At the r2SCAN+D3(BJ) level, the neutral aluminum vacancy (site 7 of 7) in InAl7P2As6 (space group #160) (48-atom supercell, elemental reference states) shows a formation enthalpy of 4.71 eV.
According to GGA-PBEsol, the neutral zinc vacancy in CaZnTeO5 (space group #15) (32-atom supercell, elemental reference states) has a formation enthalpy of 6.19 eV.
At the HSE level, the neutral phosphorus vacancy (4-fold site) in LiAuP2 (space group #9) (32-atom supercell, elemental reference states) (remark: doubtful: it includes the strain energy of another functional's geometry) shows a formation enthalpy of 2.19 eV.
According to r2SCAN+SOC, neutral hydrogen at an interstitial site in ordered IrGa0.75Al0.25 (space group #123) (32-atom supercell, elemental reference states) (remark: doubtful: it includes the strain energy of another functional's geometry) has a formation enthalpy of 1.18 eV.
At the HSE level, a neutral hafnium-on-vanadium antisite defect in Hf2VN3 (space group #164) (24-atom supercell, elemental reference states) (remark: doubtful: it includes the strain energy of another functional's geometry) shows a formation enthalpy of -1.85 eV.
According to PET-MAD-S 1.6 (machine-learned potential), the neutral selenium vacancy in Sc2GeSe (space group #166) (28-atom supercell, elemental reference states) has a formation enthalpy of 4.43 eV.
According to MACE-MPA-0 (machine-learned potential), a neutral platinum-on-magnesium antisite defect in Mg3Y3IrPt2 (space group #157) (27-atom supercell, elemental reference states) has a formation enthalpy of -0.55 eV.
According to r²SCAN, neutral interstitial chlorine in vacancy-ordered double perovskite Rb2ZrCl6 (space group #225) (36-atom supercell, elemental reference states) has a formation enthalpy of 1.20 eV.